{"formula": "Hf6SnBi2", "sg": "P-62m, hexagonal", "case": "P-62m ordering, 42% unlike pairs", "xc": "HSE", "remark": "doubtful: it includes the strain energy of another functional's geometry", "energy of formation [eV/atom]": -0.21}
{"formula": "TiMoPbC", "sg": "P6_3mc, hexagonal", "xc": "HSE", "calculated band gap [eV]": 0.00}
{"formula": "Pb3SeTe2", "sg": "Cmmm, orthorhombic", "xc": "GGA-PBEsol", "density of states within about 0.2 eV of the Fermi level [states/eV per atom]": 0.569}
{"formula": "PdNiSn2", "sg": "P4mm, tetragonal", "case": "ε_biax = +4.5% in the (001) plane, all other strains zero", "xc": "PET-OMat-S (machine-learned potential)", "energy relative to the unstrained cell [meV/atom]": 39.50, "mean in-plane stress, positive in tension [GPa]": 6.859}
{"formula": "Cs4RbKAs2", "sg": "P-6m2", "xc": "LDA", "energy of formation [eV/atom]": -0.49}
{"formula": "Ta2Se5", "sg": "Pmmn", "case": "-3% biaxial strain in the (001) plane, other dimensions held", "xc": "HSE06+D3", "calculated smallest direct gap [eV]": 1.149, "hole mass (harmonic mean over directions) [m_e]": 0.562, "energy relative to the unstrained cell [meV/atom]": 14.98, "mean in-plane stress, positive in tension [GPa]": -2.343}
{"formula": "GaAl3As2P2", "sg": "Pm, monoclinic", "case": "-1.5% uniaxial deformation along [010]", "xc": "GGA-PBEsol", "energy relative to the unstrained cell [meV/atom]": 1.813, "uniaxial stress, positive in tension [GPa]": -1.805}
{"formula": "Ba2Ca2Ag4BiSb3", "sg": "Cm, monoclinic", "xc": "GGA-PBEsol", "mean distance from the Ag site to its first shell of neighbours [Å]": 2.913}